crystal; symmetry; functional; result
Cs2(HF2)Br; C2/m; DD-r2SCANH with spin-orbit coupling; calculated band gap 7.67 eV
NaYTiO4; Pnma; hybrid DFT (HSE06); calculated least direct gap 4.41 eV
potassium actinium niobium oxide KAcNb2O7; Cmc21; DFT (r2SCAN); formation energy -3.10 eV/atom
Pd3Pb2Se2; R-3m; DFT (PBEsol); formation energy -0.41 eV/atom